Computed values

Co1 Cu1 Si2, (010)-cut slab, thickness ≈ 11 Å, indices referred to the ordered cell, Au substituted for the outermost Cu; PBEsol; average nearest-neighbor distance ⟨d_NN⟩: 2.297 angstrom; thickness between the outermost atoms: 10.51 angstrom; separation between a replacement atom and the closest atom in the rest of the thin film: 2.456 angstrom